Computed values

## Sn2Cd3Se4Te [Imm2]
DFT (r2SCAN) results
me*: 1.21 m_0

## Cd3MgSe3Te [Amm2]
DFT (r2SCAN) results
me*: 0.13 m_0

## Hg2Mg3SeTe4 [R3m], -1% biaxial strain parallel to (0001)
DFT (r2SCAN) results
me*: 0.09 m_0

## CaS2C2O6H6 [R-3]
r²SCAN+D3(BJ) results
me*: 0.79 m_0

## Co4S3Sb4Se [R3]
DFT (r2SCAN) results
me*: 2.69 m_0

## AlKSe2 [I4/mcm], -1.2% biaxial strain parallel to (001)
HLE17 results
me*: 0.30 m_0

## wurtzite-stannite Cu2GeS4Zn [Pmn2_1]
DFT-PBEsol results
me*: 0.13 m_0

## HfPbRb2Se4 [P-1], P-1-ordered
DFT-PBEsol results
me*: 1.16 m_0

## F3La [P6_3/mmc]
hybrid DFT (HSE06) results
me*: 3.65 m_0

## AgBa2GaO4 [P4/mmm]
DFT (r2SCAN) results
me*: 0.27 m_0

## NbO6Rb2Ta [Imm2], using the K2TaNbO6 cell parameters
r²SCAN+rVV10 results
me*: 0.48 m_0

## CaK2Se4Ti [P1]
DFT (r2SCAN) results
remark: doubtful
me*: 2.32 m_0

## O4Os [I-42m], at a pressure of 2 GPa
rev-vdW-DF2 results
me*: 1.75 m_0

## AlIrLiNb [F-43m]
HISS results
me*: 0.30 m_0

## beta-O2Te, -1.5% biaxial strain parallel to (001)
AK13 results
me*: 0.66 m_0

## CaMgRb2Sb2 [P-4m2], uniaxially strained by -0.5% along [001]
PBEsol+D3 results
me*: 0.15 m_0

## Ga6Se5S [P3m1]
rev-vdW-DF2 results
me*: 0.12 m_0

## Ag5Se2Cl [C2/m], +2.4% biaxial strain in the (001) plane
DFT (r2SCAN) results
me*: 0.23 m_0

## BiOSbSe2 [Cmc2_1]
DFT (r2SCAN) results
me*: 0.44 m_0

## LaS2Tl [R-3m]
DFT-PBEsol results
me*: 1.07 m_0

## Li4SSe3Te4Y4 [Pm]
hybrid DFT (HSE06) results
remark: doubtful
me*: 0.80 m_0

## R-Nb2O5 [C2/m], +1.2% uniaxial strain along [001]
DFT-PBEsol results
me*: 0.66 m_0
measured: unstrained Nb2O5 (phase not stated): electron mass 3 m_e (density-of-states)

## Al3B2GaN6 [P3m1], at a pressure of 10 GPa
DFT-PBEsol results
remark: doubtful
me*: 0.60 m_0

## CaCu2SiTe3S [Pc]
PBEsol+D3(BJ) results
remark: doubtful
me*: 0.56 m_0